Computed values

compound  symmetry  system  functional  remark  result
m-phase ZrO2 (P21/c) containing barium at 3.12% and molybdenum at 3.12% of all cations  -  σ = 0, single SQS configuration, Zr30BaMoO64  DFT (PBEsol)  not checked against measurements  calculated band gap (counting any defect levels) 1.5 eV
m-phase HfO2 (P21/c) containing scandium at 12.5% and tungsten at 6.25% of all cations  -  σ = 0, single SQS configuration, Hf26Sc4W2O64  hybrid DFT (HSE06)  not checked against measurements  mean high-frequency relative permittivity 4.37
first intermediate in the aqueous cleavage of the Si-O bond of Si(OSiH3)3-OH (a cluster model of SiO2) by water (helped by F⁻)  -  3 further explicit waters, etchant at 1 mol/L, associative path; at this point: adduct  ωB97M-V/SMD//B3LYP-D4  -  Si-O Wiberg bond order (bond to the leaving group) 0.70; partial charge on the central Si from IAO population analysis 1.86 e; partial charge on the leaving oxygen from intrinsic atomic orbital analysis -0.91 e
amorphous GaZnO_x (Ga/Zn = 1/5)  -  O atom (bonded to 4 Zn; 3.39 Å from the defect) at an O vacancy holding one H (charge -1; as H on metal; the missing O was bonded to 4 Zn; nearest metals Zn at 1.9 Å, Zn at 2.0 Å, Zn at 2.1 Å, Zn at 2.2 Å and Zn at 3.4 Å)  LAK on r2SCAN geometries  such values missed their lab check; a learned potential made the glass; it may ionize in a larger cell; metals trap two of the electrons, and in HSE06 such forms are almost never as stable as charge +1; the sign means little, as η is near 1  ¹⁷O quadrupolar coupling constant C_Q -2.10 MHz
zirconium  P63/mmc  (10-10)[-12-10] shear loading, all other σij = 0  DFT (r2SCAN)  -  true shear stress at a shear strain of 1.4% 0.60 GPa; true shear stress at a shear strain of 3.5% 1.53 GPa; true shear stress at a shear strain of 5.2% 2.22 GPa; true shear stress at a shear strain of 6.1% 2.52 GPa; true shear stress at a shear strain of 7% 2.77 GPa; true shear stress at a shear strain of 7.9% 2.95 GPa
loss of one N atom from adsorbed NH2N to the Rh(100) surface, leaving NH2* and N*  -  -  harmonic transition-state theory on r2SCAN+rVV10//rev-vdW-DF2  the same calculation in rev-vdW-DF2 missed its lab check on barriers  200 °C forward rate constant, log10(k/s⁻¹) 5.1; 300 °C forward rate constant, log10(k/s⁻¹) 6.3; 400 °C forward rate constant, log10(k/s⁻¹) 7.1; 300 °C reverse rate constant per site at unit coverages, log10(k/s⁻¹) -6.7
B3 aluminum arsenide  -  vacancy-O pair (v_Al–O_As), trigonal C_3v center, charge q = 0  HSE06 at r2SCAN's lattice  the ground state's spin is unsure  ⟨d(O–Al)⟩ (defect O, 3 neighbors, 64-site cell, 1 k-point) 1.919 Å
hydrogen-terminated germanium (111) with one Ge-H bond per top-layer atom  -  etch step (*Ge)2GeF2 + HF(g) + HF(g) → (*Ge)GeF3 + *GeH + HF(g) (HF breaking the Ge-Ge back bond, with a second HF as the proton's relay; once the site has reacted with 1 HF), simulation cell of 1.25 nm²  r2SCAN+rVV10  -  Ge-F distance at the transition state (a bond that the reaction forms) 1.97 Å; F-H distance at the transition state (a bond that the reaction forms) 1.11 Å; Ge-H distance at the transition state (a bond that the reaction forms) 1.77 Å; transition-state F-H bond length, shorter of the two bonds broken 1.18 Å; transition-state F-H bond length, longer of the two bonds broken 1.26 Å; scissile Ge–Ge bond length in the transition-state geometry 3.07 Å
monoclinic zirconia  P21/c  La dopant on a Zr site (La_Zr)  DD-RSH-CAM  -  off-center displacement of La (charge state +1) 0.14 Å
gas-phase dissociative ionization e⁻ + WO2(OMe)2 → WO2(OMe) + OCH3⁺ (rearranged) + 2 e⁻  -  -  CCSD(T)//ωB97X-D3(BJ)  not checked against measurements  thermodynamic threshold (T = 0 K) 11.78 eV
initially bare wurtzite ZnO(10-10), after adsorbing 4.5 H per nm²  -  1.34 nm² cell  HSE06//r2SCAN+rVV10  -  energy of the highest occupied electronic state in the slab's upper half, with the vacuum level at zero -7.21 eV; E_LUMO − E_vac for the upper half of the slab -4.48 eV
non-crystalline In–Ga–Zn oxide with [In]:[Ga]:[Zn] = 3:1:1  -  In atom (neighbours O at 2.11, 2.12, 2.18, 2.19 and 2.45 Å; H at 1.85 Å; nearest metal Zn at 3.18 Å; 1.85 Å from the defect) at an O vacancy holding one H (charge -1; as H on metal; the missing O was bonded to 3 In and 1 Zn; nearest metals In at 2.0 Å, Zn at 2.2 Å, In at 2.3 Å, In at 2.3 Å and Ga at 3.0 Å)  HSE06 ΔSCF on r2SCAN geometries  not checked against measurements; a learned potential made the glass; it may ionize in a larger cell; metals trap two of the electrons, and in HSE06 such forms are almost never as stable as charge +1; includes a lasting rearrangement of the glass; without the cell's charged background, about 0.2 eV higher per unit of positive charge  In 3d core-level shift (CLS) from the mean In binding energy in the pristine film -0.27 eV
wurtzite aluminum nitride  -  vacancy-Ge pair (v_Al–Ge_Al), charge +1, spin 3/2, about Cs symmetry, nucleus: N with 3 Al at 1.88 Å, 3.48 Å from the atom with the most spin  hybrid DFT (HSE06)  -  isotropic hyperfine parameter A_iso of ¹⁴N 8.82 MHz; nitrogen-14 anisotropic hyperfine parameter (A∥ − a)/2 12.2 MHz; ¹⁴N NQCC 5.42 MHz; ηQ 0.01; local spin population from Voronoi analysis 0.809 electrons; l = 0 projected spin population in the atom's PAW sphere 0.020 electrons
monoclinic hafnium oxide  -  Y-S pair (Y_Hf–S_O), most stable geometry for each charge state  DFT (r2SCAN)  not checked against measurements  Ω_rel for q = -1 with EF at the valence-band maximum 9.9 Å^3; relaxation volume in charge state -1 with the Fermi level at the conduction band minimum 9.0 Å^3; slope of defect formation energy vs. (001) biaxial tensile strain, charge state -1, Fermi level at VBM -426 meV/%; dE_f/dε (uniaxial stress ∥ [100], tensile ε > 0, q = -1, EF = E_VBM) -81 meV/%
tetragonal SrTiO3  I4/mcm  Pt on Ti's site, charge +1, spin 1/2, about C1 symmetry, nucleus: Pt with 6 O at 1.93 to 1.99 Å, part of the defect and with the most spin  PBEsol on HSE06 geometries  transition-metal guests' couplings missed their lab check; some of the distortion may be the host's own; the orbital term is left out, and may be large  axial component (A∥ − A_iso)/2 of the ¹⁹⁵Pt hyperfine tensor -177 MHz
beta-Si3N4  P63/m  P on Si's site, charge -3, P relaxed off the site, like an interstitial beside a vacancy  DFT (PBEsol)  -  d(P–N) for the nearest N atom among the neighbours of P and of its original site 1.79 Å; longitudinal spring constant between phosphorus and its nearest nitrogen atom among the neighbors of its relaxed and initial positions 10.7 eV/Å²; P–N distance for the 2nd nearest N atom among the neighbors of P and of its initial site 1.80 Å; P–N stretching force constant for the 2nd nearest N atom among the neighbors of P and of its initial site 12.6 eV/Å²; d(P–Si) for the nearest Si atom among the neighbours of P and of its original site 2.25 Å; longitudinal spring constant between phosphorus and its nearest silicon atom among the neighbors of its relaxed and initial positions 7.4 eV/Å²
zircon (ZrSiO4)  -  vacancy-Cl pair (v_O–Cl_O), ground-state configuration along the migration path  DFT (PBEsol)  not checked against measurements  lowest principal value of the force dipole tensor at defect charge q = +1, Fermi level at the top of the valence band (positive when it dilates the crystal) -2.9 eV; intermediate principal component of the defect elastic dipole in charge state +1, Fermi energy at the valence-band maximum, positive for a defect that expands the host 4.2 eV; largest eigenvalue of the defect force-dipole tensor at charge +1, with the Fermi level at the valence band edge (positive when the defect expands the lattice) 19.5 eV
H interstitial close to the Si(111)/Si3N4 interface  -  depth of 0.6 Å in amorphous Si3N4 from interface 1, 1 N neighbor(s) in charge state +1, 1 Si neighbor(s) in charge state -1  HISS  one site in one model; its rebonding leaves an atom further out short of a bond; its depth differs with its charge; the same calculation in HSE06 missed its lab check  effective correlation energy U_eff at charge state 0 -3.40 eV
amorphous silicon oxyfluoride (SiOF) whose F atomic fraction is 7% (represented by Si36F8O68)  -  reaction Si-O + H2S → Si-SH + H-O of one molecule with one Si-O bond, one site picked for a low-lying product, d(Si–O) = 1.63 Å, ∠Si–O–Si = 128°, attacked Si bound to 4 O, leaving O to 2 Si  rev-vdW-DF2 on r2SCAN+rVV10 geometries  barely checked against measurements; the glass is a bond-switching model; probably about 0.2 eV too low, to judge by coupled cluster on molecules  E(TS) − E(free molecule) − E(empty glass) 2.73 eV; transition-state energy above the molecule's lowest state beside the bond 2.59 eV
a-In2O3  -  In atom (bonded to 5 O; to 6 O without the defect; 2.14 Å from the defect) at an O vacancy (charge +2; the missing O was bonded to 4 In; nearest metals In at 2.1 Å, In at 2.1 Å, In at 2.6 Å, In at 3.0 Å and In at 3.5 Å)  HSE06 on r2SCAN geometries  such values missed their lab check, which had only other elements; a learned potential made the glass  C_Q(¹¹⁵In) 224 MHz
decomposition of surface-bound IrH(CO)4 to surface-bound Ir(CO)4 and H on Ir(111) with 5.8 coadsorbed NH per nm²  -  in-plane cell area 1.03 nm²  harmonic transition-state theory on optB88-vdW//rev-vdW-DF2  the same calculation in rev-vdW-DF2 missed its lab check on clean surfaces' barriers; the layer rearranges into a higher form than its reference, and a lower one may exist; may be too fast, as any rise to the separated fragments isn't counted  log₁₀ of the reaction probability per gas-surface collision at 300 °C, without blocking by the layer 0.0
gaseous Pt(PF3)2  -  name: bis(trifluorophosphine)platinum  binary-encounter-Bethe (BEB) theory on G0W0 levels//ωB97X-D3(BJ)  not checked against measurements  total electron-impact ionization cross section Q_ion(70 eV) 18.4 Å²; total electron-impact ionization cross section Q_ion(100 eV) 18.9 Å²; total electron-impact ionization cross section Q_ion(200 eV) 16.5 Å²; total electron-impact ionization cross section Q_ion(500 eV) 10.5 Å²; total electron-impact ionization cross section Q_ion(1000 eV) 6.58 Å²
Ga-site-doped GaN (P63mc, [Ti]/([Ti]+[Ga]) = 2.78%, N_Ti = 1.2×10²¹ cm⁻³)  -  neutral dopant array, unrelaxed cell (undoped r2SCAN lattice), site symmetry m, SOC off  LAK on r2SCAN geometries  the same calculation in HSE06 missed its lab check; another form is close in energy, and other methods may prefer it; dopant states pin the Fermi level, so the carrier count is an estimate  εF − εv 3.091 eV; energy upshift ΔE of the fundamental absorption edge 0.415 eV
AlClI3 adsorbed on Al/Cu-terminated η2-CuAl(001) (axes b < c < a)  -  -  rev-vdW-DF2  -  total net Bader charge summed over the adsorbate atoms -1.28 e; adsorbate-induced work function change, one adsorbate per 1.23 nm² 0.49 eV; highest harmonic wavenumber of the adsorbate 297 1/cm